First-principles data

Li₄Ba₂SrCaP₄ (space group C2/m, #12), +1.5% uniaxial strain along [100] | r²SCAN (remark: doubtful) | mean electron effective mass 0.53 m_e
ScBiS₃ (space group P1̄, #2), P-1 order with 75% unlike pairs | WC (remark: doubtful: it includes the strain energy of another functional's geometry) | energy relative to the P21/m order 35.10 meV/atom
Cu2Ge (space group P-62m) | LDA | density of states within about 0.2 eV of the Fermi level 0.280 states/eV per atom | energy relative to the Fm-3m structure 13.40 meV/atom
orthorhombic SrZrO₃ (space group Pnma, #62), +2% biaxial strain in the (100) plane | r²SCAN | energy relative to the unstrained cell 10.04 meV/atom | mean in-plane stress, positive in tension 5.607 GPa
Rb₃TaTe₄ (space group I4̄3m, #217) | DD-PBE0 | calculated band gap 2.53 eV
Pd₃SeS₅ (space group R3, #146), +1% biaxial strain in the (0001) plane | v2-sregTM | calculated band gap 0.00 eV
TaIrCo4 (space group F-43m), +1.5% biaxial strain in the (001) plane | LDA (remark: doubtful) | magnetocrystalline anisotropy (positive for an easy axis) 0.063 meV/atom | magnetocrystalline anisotropy per volume (positive for an easy axis) 0.869 MJ/m³ | orbital moment of the most magnetic element 0.044 μB | energy relative to the unstrained cell 7.248 meV/atom | mean in-plane stress, positive in tension 6.639 GPa
Hf₄PtGa (space group I422, #97) | BLYP | density of states within about 0.2 eV of the Fermi level 1.007 states/eV per atom
Mn₄Co₈ZnIn₃ (space group Pm3̄m, #221), +1% biaxial strain in the (110) plane | PET-OMat-S (machine-learned potential) | volume 13.0 Å³/atom
AlScGe₂O₇ (space group C2, #5) | revTPSS | mean electron effective mass 0.41 m_e
LiCa2CuO4 (space group P4/mmm) | N12 | lowest optical phonon at the zone centre (negative if imaginary) 112.8 cm⁻¹
La₄InSnGe₄ (space group P4/m, #83) | r²SCAN | calculated band gap 0.00 eV
Mg₂NiGaO₆ (space group R3, #146) | SevenNet-l3i5 (machine-learned potential) | volume 9.8 Å³/atom
TiNi (space group P4/nmm) | r²SCAN | formation energy -0.28 eV/atom; vs lab value: TiNi (phase not stated): formation enthalpy -66.53 kJ/mol, or -0.3448 eV/atom (298 K)
KGeP (space group R3m, #160) | r²SCAN | volume 25.2 Å³/atom
PdInF₆ (space group C2/m, #12) | GGA-PBEsol (remark: doubtful: it includes the strain energy of another functional's geometry) | formation energy -1.76 eV/atom